Calculated properties

formula, symmetry, case, method, result
Ru6TaTi4W, Imm2, -, DFT-PBEsol, density of electronic states g(E) within roughly 0.4 eV on either side of the Fermi level 0.827 states/eV per atom; ΔH_mix relative to Ta5WRu6 (Immm) and Ti5WRu6 (Immm) 25.09 meV atom⁻¹
V8N, P42/mnm, -, DFT-PBEsol, density of electronic states g(E) within roughly 0.4 eV on either side of the Fermi level 1.029 states/eV per atom; G_VRH 71.02 GPa; Young's modulus (Voigt–Reuss–Hill average) 192.2 GPa; single-crystal elastic constant C11 309.6 GPa; single-crystal elastic constant C12 187.1 GPa; single-crystal elastic constant C13 154.1 GPa
La2PTe, R-3m, "I substituting for Te, 1 in 7", DFT-r2SCAN, density of electronic states g(E) within roughly 0.4 eV on either side of the Fermi level 0.424 states/eV per atom
CoGa2Hf6, P-62m, "Mo substitutional on Hf (13-fold site), with 5.56% molybdenum", optB88-vdW, density of electronic states g(E) within roughly 0.4 eV on either side of the Fermi level 0.930 states/eV per atom
Ga3Al3N4P2, P3m1, "As substituting for N (site 3 of 4), 1 in 12", DFT-r2SCAN, density of electronic states g(E) within roughly 0.4 eV on either side of the Fermi level 0.029 states/eV per atom
Ta4Mo3, I4/mmm, "Zr substituting for Ta (14-fold site), 1 in 20", DFT-PBEsol, density of electronic states g(E) within roughly 0.4 eV on either side of the Fermi level 0.890 states/eV per atom
alpha-FeSi2, -, -, DFT-PBEsol, density of electronic states g(E) within roughly 0.4 eV on either side of the Fermi level 0.407 states/eV per atom
Nb3PdTi4, Pmmm, -, DFT-PBEsol, density of electronic states g(E) within roughly 0.4 eV on either side of the Fermi level 1.401 states/eV per atom